We ran harmonic transition-state theory on RPBE//rev-vdW-DF2 on the step from cyclo[C(C(C)(CH2))CCHC(CH2)CHCH]* and O* (initial state) to cyclo[C(C(C)(CH2))CCC(CH2)CHCH]* and OH* (final state) on the Ru(10-15) facet and found that its log10 of the backward rate constant in site⁻¹ s⁻¹ at 300 °C and unit coverages is 1.0.